Computed values

MgO5Te2 in Pbcn
functional: r2SCAN+rVV10
total magnetic moment per atom: 0.00 μB/atom

Ba3CrO5 in I4/mcm
functional: DFT-r2SCAN
total magnetic moment per atom: 0.00 μB/atom